intermetallic La$_2$Pd$_5$Ga [I4mm, No. 107] / r2SCAN meta-GGA / bandwidth of hyperbolic dispersion: 0.00 eV / average interband dielectric loss factor ε″ over the 800–2500 nm band: 39
intermetallic LaMg$_2$In$_2$ [I4/mmm, No. 139] / r2SCAN meta-GGA / bandwidth of hyperbolic dispersion: 0.00 eV / average interband dielectric loss factor ε″ over the 800–2500 nm band: 36